amorphous HfO$_{2}$ with 6.7×10¹⁴ OH/cm², reaction [C6H5N]H* + Hf(NEtMe)4 → [C6H5N]Hf(NEtMe)3* + HNEtMe (Hf(NEtMe)4 = tetrakis(ethylmethylamido)hafnium) at a full inhibitor layer of aniline (bound by aniline + OH* → C6H6N* + H2O; 4.2 per nm²), less one molecule per cell,, A = 1.19 nm², P = 10 Pa by transition-state theory on optB88-vdW//r2SCAN+rVV10 (remark: not checked against measurements; crowded by its periodic images; one patch of a glass that a learned potential made; with estimated vibrations) -> log10 of the net rate per site in s⁻¹, ignoring competing reactions (150 °C) -0.7, log10 of the net rate per site in s⁻¹, ignoring competing reactions (250 °C) -1.2, log10 of the net rate per site in s⁻¹, ignoring competing reactions (350 °C) -1.6